DFT results

crystal  space group  system  method  calculated E_g [eV]
orthorhombic YPd2Si  Pnma  -  rMS-RPBEl  0.00
Cu7Zn2  -  (10-10) thin film, ~12 Å thick, outermost Cu replaced by Ni  OFR2  0.00
rhombohedral La2PbI2  R-3m  -  HSE06+D3  0.60
orthorhombic Ni5Si  Cmmm  (010)-oriented surface, d_slab = 10.2 Å  GGA-PBEsol  0.00